Calculated properties

## TiNbMo2 in P2/m
MACE-MPA-0 (machine-learned potential) results
remark: without LO-TO splitting
highest zone-center phonon frequency: 259 cm-1